Calculated properties

At the r²SCAN+rVV10 level, rhombohedral SbS24I3 [R3m] shows an electrons per atom (filled shells, Sb 5s) of 1.9, a band centre from the valence band top (filled shells, Sb 5s) of -8.37 eV, an electrons per atom (filled shells, Sb 5p) of 2.5, an electrons per atom (filled shells, S 3p) of 4.1, an electrons per atom (filled shells, I 5p) of 5.2 and a band centre from the valence band top (filled shells, I 5p) of -1.60 eV. According to r²SCAN+rVV10, orthorhombic CdHg2Te2S [Cmc21] has an electrons per atom (filled shells, Te 5p) of 4.9, a band centre from the valence band top (filled shells, Te 5p) of -2.13 eV, an electrons per atom (filled shells, S 3p) of 5.1 and a band centre from the valence band top (filled shells, S 3p) of -2.88 eV. At the r2SCAN level, monoclinic GaSc2Ge [P21/m] shows an electrons per atom (filled shells, Ge 4s) of 1.3, a band centre from the Fermi level (filled shells, Ge 4s) of -8.80 eV, an electrons per atom (filled shells, Ge 4p) of 3.2 and a band centre from the Fermi level (filled shells, Ge 4p) of -2.82 eV. At the r2SCAN level, tetragonal PdYBC [P4/nmm] shows an electrons per atom (filled shells, Y 4d) of 1.8, an electrons per atom (filled shells, Pd 4d) of 9.1, a band centre from the Fermi level (filled shells, Pd 4d) of -4.04 eV, an electrons per atom (filled shells, B 2p) of 2.4, an electrons per atom (filled shells, C 2p) of 3.4 and a band centre from the Fermi level (filled shells, C 2p) of -2.96 eV. At the r2SCAN level, orthorhombic RuZrAs [Pnma] shows an electrons per atom (filled shells, As 4p) of 3.5 and a band centre from the Fermi level (filled shells, As 4p) of -4.83 eV. At the r2SCAN level, LaRhIr2 [R-3m] shows an electrons per atom (filled shells, Ir 5d) of 7.9 and a band centre from the Fermi level (filled shells, Ir 5d) of -2.89 eV. At the r²SCAN+rVV10 level, C28H8F10S4 [P-1] shows an electrons per atom (filled shells, C 2p) of 2.5, a band centre from the valence band top (filled shells, C 2p) of -6.09 eV, an electrons per atom (filled shells, H 1s) of 0.7, a band centre from the valence band top (filled shells, H 1s) of -7.18 eV, an electrons per atom (filled shells, S 3p) of 3.8 and a band centre from the valence band top (filled shells, S 3p) of -4.37 eV. At the r²SCAN+U level, orthorhombic WScO4 [Cmmm] shows an electrons per atom (filled shells, Sc 3d) of 1.1, a band centre from the valence band top (filled shells, Sc 3d) of -4.35 eV, an electrons per atom (filled shells, W 5d) of 3.2, a band centre from the valence band top (filled shells, W 5d) of -4.62 eV, an electrons per atom (filled shells, O 2p) of 4.9 and a band centre from the valence band top (filled shells, O 2p) of -3.87 eV. According to r2SCAN, V3Co4Ga [P4/mmm] has an electrons per atom (filled shells, Ga 4p) of 2.8 and a band centre from the Fermi level (filled shells, Ga 4p) of -3.84 eV. According to r2SCAN, Mg4Pt5Sn6 [R3m] has an electrons per atom (filled shells, Pt 5d) of 9.2, a band centre from the Fermi level (filled shells, Pt 5d) of -3.65 eV, an electrons per atom (filled shells, Sn 5s) of 1.6, a band centre from the Fermi level (filled shells, Sn 5s) of -7.58 eV, an electrons per atom (filled shells, Sn 5p) of 2.9 and a band centre from the Fermi level (filled shells, Sn 5p) of -3.32 eV. According to r2SCAN, tetragonal PtNiSc2C [P4/mmm] has an electrons per atom (filled shells, C 2p) of 3.6 and a band centre from the Fermi level (filled shells, C 2p) of -3.71 eV. At the r²SCAN+U level, monoclinic U3ScBa4O12 [C2/m] shows an electrons per atom (filled shells, Ba 5p) of 5.9, a band centre from the valence band top (filled shells, Ba 5p) of -13.68 eV, an electrons per atom (filled shells, Sc 3d) of 1.2, a band centre from the valence band top (filled shells, Sc 3d) of -4.58 eV, an electrons per atom (filled shells, U 6d) of 1.5 and a band centre from the valence band top (filled shells, U 6d) of -5.44 eV. According to r2SCAN, tetragonal GaMg2Sc [P4/mmm] has an electrons per atom (filled shells, Sc 3d) of 2.1, a band centre from the Fermi level (filled shells, Sc 3d) of -1.22 eV, an electrons per atom (filled shells, Ga 4s) of 1.5, a band centre from the Fermi level (filled shells, Ga 4s) of -6.08 eV, an electrons per atom (filled shells, Ga 4p) of 3.2 and a band centre from the Fermi level (filled shells, Ga 4p) of -2.03 eV. At the r²SCAN+rVV10 level, triclinic C14H14B2N2NiO8S4 [P-1] shows an electrons per atom (filled shells, S 3p) of 4.2 and a band centre from the valence band top (filled shells, S 3p) of -3.52 eV. At the r2SCAN level, tetragonal InNi2Lu2 [P4/mbm] shows an electrons per atom (filled shells, In 5s) of 1.1, a band centre from the Fermi level (filled shells, In 5s) of -6.12 eV, an electrons per atom (filled shells, In 5p) of 2.4 and a band centre from the Fermi level (filled shells, In 5p) of -2.61 eV. According to r2SCAN, Y4PdAl [C2/c] has an electrons per atom (filled shells, Y 4d) of 2.0, a band centre from the Fermi level (filled shells, Y 4d) of -1.39 eV, an electrons per atom (filled shells, Pd 4d) of 9.2, a band centre from the Fermi level (filled shells, Pd 4d) of -3.70 eV, an electrons per atom (filled shells, Al 3p) of 2.6 and a band centre from the Fermi level (filled shells, Al 3p) of -1.49 eV. At the r2SCAN level, monoclinic RhTl2F5 [C2/c] shows an electrons per atom (filled shells, Tl 6s) of 1.8, a band centre from the valence band top (filled shells, Tl 6s) of -3.20 eV, an electrons per atom (filled shells, Tl 6p) of 0.5, a band centre from the valence band top (filled shells, Tl 6p) of -4.22 eV, an electrons per atom (filled shells, Rh 4d) of 7.1 and a band centre from the valence band top (filled shells, Rh 4d) of -2.06 eV. According to r2SCAN, tetragonal Ga3Pd12Mo [P4/mmm] has an electrons per atom (filled shells, Ga 4p) of 1.9 and a band centre from the Fermi level (filled shells, Ga 4p) of -3.81 eV. According to r2SCAN, orthorhombic AlFe6Zr5 [Immm] has an electrons per atom (filled shells, Zr 4d) of 3.2, a band centre from the Fermi level (filled shells, Zr 4d) of -2.10 eV, an electrons per atom (filled shells, Fe 3d) of 6.8, a band centre from the Fermi level (filled shells, Fe 3d) of -2.11 eV, an electrons per atom (filled shells, Al 3p) of 2.6 and a band centre from the Fermi level (filled shells, Al 3p) of -2.90 eV. At the r2SCAN level, orthorhombic Ga3PdSc4 [Pmm2] shows an electrons per atom (filled shells, Ga 4p) of 2.6 and a band centre from the Fermi level (filled shells, Ga 4p) of -2.36 eV. According to r2SCAN, monoclinic NaInSe2O8 [C2/m] has an electrons per atom (filled shells, O 2p) of 4.9 and a band centre from the valence band top (filled shells, O 2p) of -2.27 eV. According to r2SCAN, Ti2CrGe2 [P4/mbm] has an electrons per atom (filled shells, Ti 3d) of 3.0, a band centre from the Fermi level (filled shells, Ti 3d) of -1.81 eV, an electrons per atom (filled shells, Cr 3d) of 5.1, a band centre from the Fermi level (filled shells, Cr 3d) of -1.85 eV, an electrons per atom (filled shells, Ge 4s) of 1.3 and a band centre from the Fermi level (filled shells, Ge 4s) of -9.53 eV. According to r2SCAN, rhombohedral Y8CAs3S3 [R-3m] has an electrons per atom (filled shells, Y 4d) of 2.0, an electrons per atom (filled shells, C 2p) of 3.4, a band centre from the Fermi level (filled shells, C 2p) of -2.27 eV, an electrons per atom (filled shells, As 4s) of 1.5, a band centre from the Fermi level (filled shells, As 4s) of -11.23 eV and an electrons per atom (filled shells, As 4p) of 3.9. At the r²SCAN+U level, rhombohedral V2TiAlO6 [R3] shows an electrons per atom (filled shells, Al 3p) of 0.6, a band centre from the valence band top (filled shells, Al 3p) of -6.64 eV, an electrons per atom (filled shells, Ti 3d) of 2.0, a band centre from the valence band top (filled shells, Ti 3d) of -5.32 eV, an electrons per atom (filled shells, V 3d) of 3.2 and a band centre from the valence band top (filled shells, V 3d) of -2.18 eV.